First-principles data

LuW deposited on a-HfO2; r2SCAN (remark: a learned potential made the glass); Φ_m of the separated electrode 3.04 eV; unrelaxed interfacial separation energy per unit area 3.55 J/m2
SrO2 (001) (I4/mmm) with an Ag (111) (Fm-3m) overlayer; r2SCAN+rVV10 (remark: this method failed a lab check: work of separation); work of separation per unit area 0.872 J/m2
MgAg (111) (Pm-3m)/LaOF (101) (P4/nmm) Schottky contact; r2SCAN+rVV10 with HSE06 band edges (remark: this method failed a lab check: a barrier's change between two metals on one substrate); electron injection barrier 2.38 eV; hole injection barrier 4.01 eV
YZn deposited on a-SiO2; r2SCAN (remark: a learned potential made the glass); gate electrode EWF 3.41 eV; Φ_m of the separated electrode 2.94 eV; unrelaxed interfacial separation energy per unit area 2.94 J/m2
Ni3MnGe2(10-1) slab in P21/m; r2SCAN; surface energy 1.45 J/m2
MgO (100) (Fm-3m) with a TiN (100) (Fm-3m) overlayer; r2SCAN+rVV10; shortest nearest-neighbour distance across the interface 2.14 Å; potential step due to the interface dipole 1.14 eV
Ba4Ta2O9 (0001) (P63/m) with a Nb2AlC (0001) (P63/mmc) overlayer; r2SCAN+rVV10 (remark: this method failed a lab check: work of separation); work of separation per unit area 0.286 J/m2
HfK2O3 in Pnma; HSE06; calculated min. direct gap 5.20 eV
InGaAs2 (100) (P-4m2) [zincblende (110)] with a Sc2Si2O7 (110) (C2/m) overlayer; r2SCAN+rVV10; work of separation per unit area 0.475 J/m2; shortest nearest-neighbour distance across the interface 2.25 Å; potential step due to the interface dipole -0.399 eV
HfCuSiAs in P4/nmm, (102) surface; r2SCAN; surface energy 1.36 J/m2
MgAl2O4 (100) (Fd-3m) with a SrN2O6 (100) (Pa-3) overlayer; r2SCAN+rVV10; shortest nearest-neighbour distance across the interface 1.90 Å
Fm-3m Ir2P(100) on Pm-3m RbCaF3(100); r2SCAN+rVV10; shortest nearest-neighbour distance across the interface 2.38 Å; potential step due to the interface dipole 2.98 eV
BaSnO3 (110) (Pm-3m) with a Pr2O2Te (103) (I4/mmm) overlayer; r2SCAN+rVV10; work of separation per unit area 1.54 J/m2; shortest nearest-neighbour distance across the interface 2.11 Å; potential step due to the interface dipole -0.564 eV
Ni3S2 (10-11) (R32) with an YSi2 (10-10) (P6/mmm) overlayer; r2SCAN+rVV10; work of separation per unit area 2.12 J/m2; shortest nearest-neighbour distance across the interface 2.28 Å; Φ(YSi2) − Φ(Ni3S2) -0.155 eV
BaHI (001) (P4/nmm) with a WC (10-10) (P-6m2) overlayer; r2SCAN+rVV10 (remark: this method failed a lab check: work of separation); work of separation per unit area 0.287 J/m2
AlGaN (Al content 25%)/GaN heterojunction, coherently strained to (0001)-oriented Al0.25Ga0.75N; HSE06 + spin-orbit coupling (remark: this method failed a lab check: barrier for holes); VBO (Al0.25Ga0.75N − GaN) -0.223 eV